Calculated properties

formula	space group	system	experimental value	functional	remark	work function [eV]
NiSi	-	(001) film, roughly 14 Å in thickness, outermost Ni sites occupied by Co	-	DFT (LDA)	-	4.55
TiMoN2(11-20)	P6_3/mmc	5.7 Å slab	-	DFT (r2SCAN)	-	3.50
TaWO4(010)	Cmmm	14.2 Å slab	-	DFT-PBE	-	4.94
TiMoC(100)	I-4m2	8.5 Å slab	-	DFT-PBE	-	3.99
LuNbSe6	Pm	sheet, 1L nanosheet	-	vdW-DF-C09	doubtful	5.62
AlSb(110)	F-43m	6.5 Å slab	work function 4.86 eV (single crystal, (110) face, 300 K)	DFT-PBEsol	-	4.97
Hf4ZrN5	Immm	(010) surface, 4.5 Å film	-	optB88-vdW	-	3.08
WMoTe4	Pmn2_1	sheet, 4 ML	-	PBE+D3(BJ)	-	4.39
HfSe2	-	neutral vacant Hf site (VHf) in a sheet, 36-atom simulation cell, biaxially strained in-plane by +1%	-	DFT-PBE	-	5.97
Ni2AuSn(001)	Cmcm	8.6 Å slab	-	DFT-PBEsol	-	4.83
PbSiGe2(11-20)	R3m	10.4 Å slab	-	PBEsol+D3(BJ)	-	4.60
Al2Cu	P-3m1	(11-20) surface, 4.3 Å film	-	DFT (LDA)	doubtful	4.40